First-principles data

Formula & Symmetry & Theory & Minimum first-shell distance around Cd [Å] & Longest Cd bond length in the first coordination shell [Å] \\
\hline
Mn$_{2}$Cd$_{2}$SeTe$_{3}$ & Cm, monoclinic & PBEsol & 2.647 & 2.802 \\
magnesium cadmium zinc oxide MgCdZn$_{4}$O$_{6}$ & Cm, monoclinic & r2SCAN & 2.152 & 2.186 \\